Compound  System  Functional  Remark  Quadrupole coupling C_Q of ¹¹⁵In [MHz]  Field-gradient asymmetry η
reduced-density amorphous InGaZnO₄ (ρ = 5.53 g cm⁻³)  In atom (bonded to 5 O; 2.87 Å from the defect) at an O vacancy (charge +2; the missing O was bonded to 2 In and 1 Zn; nearest metals Zn at 2.8 Å, In at 2.9 Å, Zn at 3.2 Å, In at 3.3 Å and Ga at 3.6 Å)  r2SCAN meta-GGA  such values missed their lab check, which had only other elements; a learned potential made the glass  367  0.17